First-principles data

At the PBE level, the (100) intermetallic MgPb surface (Pmma) (16.0 Å thick) (remark: doubtful: the cells may differ in a second way, such as a distortion that only some of them made, so their differences needn't come from the stated change) shows an E_vac − E_F of 3.75 eV.
At the PBEsol level, the (110) intermetallic Ru2PtNi surface (Pmmm) (4.3 Å thick) shows an E_vac − E_F of 5.39 eV.
According to PBEsol, the (111) L12 Cu3Pt surface (6.4 Å thick) (remark: doubtful: the k-mesh, or the interpolation on it, may be too coarse) has an E_vac − E_F of 5.25 eV.
According to r²SCAN, the (001) surface plane of iron boride (Fe4B3) (C2/c) (3.7 Å thick) (remark: doubtful) has an E_vac − E_F of 4.55 eV.
At the PBEsol level, the (100) surface of Ni2GaSb (Pmn21) (7.3 Å film) shows an E_vac − E_F of 4.58 eV.
According to r²SCAN, the (100) surface plane of tantalum niobium carbide (Ta2NbC3) (C2/m) (6.7 Å thick) has an E_vac − E_F of 3.43 eV.
At the PBE level, the (001) surface of MnFeAl2Sn2 (P-4m2) (17.9 Å film) shows an E_vac − E_F of 4.39 eV.
According to PBEsol, the (110) surface of HfTiC2 (P4/mmm) (8.9 Å film) has an E_vac − E_F of 4.16 eV.
At the PBEsol level, the (111) cubic YSn3 surface (8.0 Å thick) shows an E_vac − E_F of 4.07 eV.
According to LDA, a slab model of the (11-20) surface of molybdenum mononitride (≈7-Å-thick layer) has an E_vac − E_F of 4.65 eV.
At the r²SCAN level, a slab model of the (111) surface of intermetallic CeSn3 (≈8-Å-thick layer) shows an E_vac − E_F of 3.94 eV.
At the revPBE level, the (110) B1 scandium nitride surface (4.7 Å thick) shows an E_vac − E_F of 2.69 eV.
At the PBE level, the (001) MoGeSi surface (Cmcm) (9.3 Å thick) shows an E_vac − E_F of 4.25 eV.
According to r²SCAN, the (11-20) Nb2WCN2 surface (P3m1) (5.9 Å thick) has an E_vac − E_F of 4.26 eV.
According to PBE, the (110) intermetallic TiCoNiAl surface (P4mm) (8.4 Å thick) has an E_vac − E_F of 4.33 eV.
According to PBEsol, the (001) surface of B20 NiSi (P213) (11.2 Å film) has an E_vac − E_F of 4.77 eV. In experiments on NiSi (Pnma), the work function is 4.7 eV.